Simulation summary

Y₅GaSe₄ (I4/m); r2SCAN; ε′(633 nm) 1.1; optical dielectric constant (imaginary part, 633 nm) 8.2
Zn₃Ga₂Al₃ (Cmcm); r2SCAN; ε′(633 nm) -35; optical dielectric constant (imaginary part, 633 nm) 38
Ca₃Ni₆PdB₂ (R3̄m); r2SCAN; ε′(633 nm) -3.9; optical dielectric constant (imaginary part, 633 nm) 15
La3PbC (Pm-3m); r2SCAN; ε′(633 nm) 6.3; optical dielectric constant (imaginary part, 633 nm) 13
ScZrAl₂ (Cmmm); r2SCAN; ε′(633 nm) -1.3; optical dielectric constant (imaginary part, 633 nm) 19
Y₂ScPt₂In₃ (Amm2); r2SCAN; ε′(633 nm) -5.6; optical dielectric constant (imaginary part, 633 nm) 19
Sc₃RuAl₃Si₂ (P6̄2m); r2SCAN; ε′(633 nm) 8.4; optical dielectric constant (imaginary part, 633 nm) 22
Sr3CaAl8 (R3m); r2SCAN; ε′(633 nm) -7.1; optical dielectric constant (imaginary part, 633 nm) 15